Calculated properties

* ordered Na$_{0.5}$Li$_{0.5}$O [P6$_3$/mmc]: SCAN+rVV10 electron effective mass 0.56 m_e
* Y3ScO6 [R-3], Ir substituting for Sc (site 1 of 2), 1 in 4: r2SCAN+D3(BJ) substitution energy 8.13 eV